DFT results

[r2SCAN+rVV10] GaSb-I, gold in an interstitial position: Bader charge of the Au atom (defect charge +1) = -0.49 e, Bader charge of the Au atom (defect charge 0) = -0.57 e
[r²SCAN] InAl3As4 (space group #215), gold replacing aluminum, ordered alloy (remark: this charge state isn't settled): Bader charge of the Au atom (defect charge +2) = -0.18 e, Bader charge of the Au atom (defect charge 0) = -0.20 e